[rev-vdW-DF2] H/Ge(110) (H-capped everywhere but the reacting site), band of the symmetric B-H stretch of BH2 bonded to Ge (one mode per cell) at the reacting site after the step BH3(g) → BH2* + H* (at two bonded surface atoms (bare Ge and bare Ge)), cell covering 1.4 square nanometres (remark: not checked against measurements; the product may have lower forms): infrared intensity per cell for polarization perpendicular to the surface = 25 km/mol
[HSE06] orthorhombic Sb2S3, point defect Ge_S, 4c Wyckoff site, 3 Sb neighbors, mean distance 2.75 Å: d_min(Ge–Sb), q = -2 = 2.69 Å, off-center distance of the Ge dopant, charge state -2 = 0.26 Å
[r2SCAN] Mg-substituted GaAlAs2 (P-4m2, 3.12% of Ga atoms replaced, dopant density 3.4×10²⁰ cm⁻³), ordered-alloy model, periodic arrangement of neutral dopant atoms, cell size and shape as in the undoped r2SCAN bulk (remark: not checked against measurements): average relative lattice constant change expected on relaxing the supercell = 0.079 %, fractional change in the c lattice constant if the supercell were relaxed = 0.095 %, strain normal to the c axis if the cell were allowed to relax = 0.072 %, Δa/a per unit doping concentration = 2.32 Å³, theoretical change in Eg due only to the lattice strain from the dopants = -0.008 eV
[r2SCAN] amorphous In-Ga-Zn oxide (In:Ga:Zn = 2:1:3), Zn atom (bonded to 5 O; 3.51 Å from the defect) at an O vacancy (charge 0; the missing O was bonded to 2 In and 1 Zn; nearest metals In at 1.7 Å, In at 2.2 Å, Zn at 2.4 Å, In at 3.0 Å and In at 3.1 Å) (remark: not checked against measurements; a learned potential made the glass; with the core hole its sign may differ): initial-state Zn 1s core-level binding energy shift relative to the Zn average in the defect-free film = -0.52 eV, initial-state Zn 1s core-level binding energy shift relative to the same atom in the defect-free structure = 0.06 eV
[harmonic transition-state theory on r²SCAN+rVV10//rev-vdW-DF2] reaction SiH3CH3* → CH3* + SiH3* on Si-terminated PtSi(011) (axes b < a < c) precovered with 6.3 Cl per nm², 1.58 nm² of surface per periodic cell (remark: the same calculation in rev-vdW-DF2 missed its lab check on clean surfaces' barriers; only an estimate, as no saddle converged): log10(reaction probability per collision from the gas) at 300 °C, site blocking by the layer ignored = -21.9
[PBEsol] uncovered (0001) face of ruthenium, band of the rock of CH3 bonded to three Ru (mixed with the torsion of CH3 bonded to three Ru; the higher in wavenumber of 2 such; one mode per cell) at the reacting site after the step SiMe3* → SiMe2* + Me* (earlier: SiMe3(NMe2) dissociates at its bond to NMe2), cell covering 1.0 square nanometres (remark: not checked against measurements; the product may have lower forms): infrared intensity per cell for polarization perpendicular to the surface = 0.0 km/mol
[r²SCAN on HSE06 geometries] 4H-SiC, N_C-S_C complex, 4H polytype, charge 0, spin 1/2, on the hexagonal site of C and the quasi-cubic site of C, about Cs symmetry, nucleus: Si with 3 C at 1.84 Å and 1 S at 2.33 Å, with the most spin (remark: probably depends on the cell's size): net unpaired spin inside the atomic Voronoi polyhedron = 0.234 electrons
[r²SCAN on HSE06 geometries] polar orthorhombic HfO2 (Pca2_1, no. 29), F_O-Ti_Hf complex, charge -1, spin 1, on the O site with 3 Hf at a mean 2.10 Å, about C1 symmetry, nucleus: Hf with 7 O at 2.06 to 2.29 Å, 3.48 Å from the atom with the most spin (remark: the electron may be partly the host's own): net unpaired spin inside the atomic Voronoi polyhedron = 0.007 electrons
[r2SCAN] amorphous InGaO_x (In/Ga = 3/1), O atom (bonded to 3 In and 1 Ga; to 2 In and 1 Ga without the defect; 3.86 Å from the defect) at interstitial H (charge -1; as a hydroxyl; nearest metals In at 2.6 Å, In at 2.6 Å, In at 2.7 Å, In at 2.7 Å and In at 3.1 Å) (remark: not checked against measurements; a learned potential made the glass; metals trap two of the electrons, and in HSE06 such forms are almost never as stable as charge +1; includes a lasting rearrangement of the glass; without the cell's charged background, about 0.2 eV higher per unit of positive charge; with the core hole its sign may differ): initial-state O 1s core-level binding energy shift relative to the O average in the defect-free film = 0.37 eV, initial-state O 1s core-level binding energy shift relative to the same atom in the defect-free structure = -0.03 eV
[r²SCAN+rVV10] MgO(100) (initially clean) + 2.8 HBr(ads) per nm², simulation cell with a 1.41 nm² cross-section parallel to the surface (remark: a rebuilt layer, which a real surface needn't reach; from a provisional projection): average covalent bond order ICOBI between Br and Mg for newly added Br bonded to 2 Mg = 0.20
[r2SCAN] Mo (Im-3m, no. 229), cleavage through a sheet of Al on Mo sites in the (100) plane, 2.52 Al atoms/nm² (1 per 4 primitive surface cells), charge-neutral supercell, cleaved between atomic layers 1.58 Å apart (remark: r2SCAN probably overstates the clean faces' magnetism): cleavage stress σ at an opening of 0.25 Å (unrelaxed) = 29.5 GPa, cleavage stress σ at an opening of 0.45 Å (unrelaxed) = 38.8 GPa, cleavage stress σ at an opening of 0.65 Å (unrelaxed) = 40.7 GPa, cleavage stress σ at an opening of 0.9 Å (unrelaxed) = 37.6 GPa, cleavage stress σ at an opening of 1.4 Å (unrelaxed) = 25.7 GPa, cleavage stress σ at an opening of 2.2 Å (unrelaxed) = 11.4 GPa
[r²SCAN+rVV10] Ga and Y co-doped wurtzite AlN (4.17% and 4.17% of cation sites, respectively), no applied stress, one quasirandom Al44Ga2Y2N48 supercell, single-domain homogeneous reversal by way of the h-BN-type structure: volume per cation at the transition state = 20.20 Å³, c/a ratio at the transition state = 1.289, theoretical Eg (at the transition state) = 3.49 eV
[HSE06-D3(BJ)//r²SCAN+rVV10 with a ωB97M-V cluster correction] (0001) face of β-Si3N4 bearing 6.0 NH2 and 6.0 NH per 100 Å², reaction N-H* + GeMe4 → N-GeMe3* + CH4 (first ligand exchange), calculated in a cell of 1.50 square nanometers (remark: r2SCAN+rVV10 missed its lab check on barriers): Ea (from the adsorbed state) = 2.58 eV, ΔETS (vs. separated reactants) = 2.10 eV, reverse activation energy relative to the adsorbed products = 2.95 eV, overall kinetic barrier (largest E_later − E_earlier over all pairs of states, counting desorption) = 2.58 eV
[HSE06] AlN, B_Al-N_i complex, charge +2, spin 1/2, about Cs symmetry, nucleus: N with 2 N at 1.40 to 1.41 Å and 1 B at 1.45 Å, part of the defect and with the most spin: smallest-magnitude principal value of the ¹⁴N hyperfine tensor = 4.59 MHz, ¹⁴N HFC principal value Aii (second largest in magnitude) = 4.78 MHz, largest-magnitude principal component of the nitrogen-14 hyperfine interaction = 110 MHz, core contribution to A_iso(¹⁴N) = -35.6 MHz
[PBEsol ΔSCF on r²SCAN+rVV10 geometries] hydroxylated anatase TiO2(001) surface (4.7 terminal OH/nm²), Br atom (in Br3Ti; bonded to Ti; one of 2 alike) of the adsorbed product of the step O-H* + TiBr4 → O-TiBr3* + HBr, adsorbed at an areal density of 0.78/nm² (remark: not checked against measurements; the real surface's full reconstruction is left out; the product may have lower forms): ΔBE(Br 3d5/2) vs. Br bonded to Ti in TiBr4(g) = -2.05 eV
[PBEsol] perovskite BaZrO3, (111) film at 0% biaxial strain, space group P-1, pseudocubic axes a ≤ b ≤ c (remark: the same calculation in r2SCAN+rVV10 missed its lab check; its symmetry isn't settled; r2SCAN+rVV10 missed a lab check of how strain shifts anatase's soft mode): soft-mode dielectric strength normalised to the sum over all polar phonons (E ∥ a) = 0.57, soft-mode fraction of the ionic dielectric constant along b = 0.54
[RPBE] C substituting for Si at the Σ5 (310)[001] symmetric tilt grain boundary in fluorite NiSi2, one solute atom per 0.92 nm² (remark: not checked against measurements): segregation energy from its most stable form, off the lattice sites beside an empty Si site, in bulk NiSi2 (negative if bound) (most stable site) = -1.89 eV
[PBEsol on rescaled r²SCAN geometries (VASP)] InP (F-43m, no. 216), Mn on In's site at the coherent twin boundary on (111), rotational twin, q = -1, referenced to the corresponding bulk site on the polar fault's low-energy side (remark: not checked against measurements; a relaxation didn't converge; uncertain by about 0.005 eV from the potential step across the fault): segregation energy E_seg (negative if favourable) in locally hexagonal stacking, 1.3 Å from the fault centre on the anion-face side = 0.007 eV, segregation energy in a cubic-stacked layer 2.1 Å from the fault centre towards the cation face = 0.024 eV, relative energy of the site in a cubic-stacked layer 4.7 Å from the fault centre towards the anion-terminated face = -0.001 eV
[HISS] C_O with an additional H near the a-SiO2/a-InGaZnO4 interface, model 2, depth in a-InGaZnO4 = 1.9 Å, relative to interface 1 (remark: one site in one model; includes a wider rearrangement of the stack; an unsure charge correction; the passivant doesn't stay bonded at the defect; its depth differs with its charge; not checked against measurements): passivation reaction energy referenced to H2 molecules, with the Fermi level at mid-gap of amorphous InGaZnO4 (negative = exothermic) = -2.09 eV
[rev-vdW-DF2] bare Ag(111), ordered monolayer of the phosphonic acid C6H6F9O3P (R-PO(OH)2 → RPO3H* + ½ H2, R = 1H,1H,2H,2H-perfluorohexyl), 2.78 molecules per nm², 1 per cell (remark: not checked against measurements): ΔE_rxn per molecule (vs uncoated surface + gas, negative if favourable) = -1.44 eV, ΔE_rxn per unit area (vs uncoated surface + gas, negative if exothermic) = -4.0 eV/nm², substrate workfunction (WF) before SAM deposition = 4.77 eV
[HSE06] Zr on Si's site near the interface of Hf0.5Zr0.5O2/SiO2 on Si(001), 0.6 Å into amorphous Hf0.5Zr0.5O2 from interface 3 (the second SiO2/Hf0.5Zr0.5O2 interface), site bonded to 4 O (remark: one site in one model; shallow levels aren't counted): stable charge q for EV ≤ EF ≤ EC of Si = 0.00 e
[HSE06 ΔSCF] SiO2 on (110) silicon, Si atom (bonded to 1 H at 1.70 Å and 4 Si at 2.34 to 2.52 Å; bonded to the added H; 7.0 Å into the Si from the interface) at interstitial H (charge -1; 8.4 Å into the Si from the interface) in a stack (remark: atoms' shifts narrowly missed their lab check; one small model of the interface; the frozen core made Si's shifts 12% too large in test molecules): EB(Si 2p, with defect) − EB(Si 2p, same atom without defect) = -0.48 eV
[RPBE//rev-vdW-DF2] the reaction AlH(CH3)2* → AlH(CH3)* + CH3* on Al-terminated γ-TiAl(110) precovered with 7.3 I per nm², 1.37 nm² cell (remark: the layer has a lower arrangement that the search missed; the barrier may be too high, as the path starts above the reactants' lowest state; the surface itself rearranges; counts from the reactant's rearranged layer; the top may be too high, as its layer is in a higher form than the reactant's; the search may have missed a lower arrangement of the layer; may include a further rebuilding of the surface; any barrier to entering the layer is left out; no saddle was found on the path): highest energy on the proposed pathway, relative to the vapor-phase reactant = 1.43 eV
[one-shot HSE06 on r²SCAN+rVV10 orbitals and geometries] a free-standing (-111) film of 6 cation layers cut from monoclinic (P21/c) Hf0.5Zr0.5O2, Hf and Zr in alternate planes, bare, doped with 2 Nd for Hf and 1 O vacancy per 44 Å² cell, dopants in the middle layers (remark: not checked against measurements; the k-mesh can miss a band edge; 4f levels left out): higher of the two faces' vacuum levels minus the valence band edge energy = 7.56 eV, IE (lower-E_vac face) = 7.18 eV, EA (higher-vacuum-level surface) = 2.91 eV, electron affinity relative to the lower of the film's two vacuum levels = 2.53 eV, theoretical Eg (counting any surface states) = 4.65 eV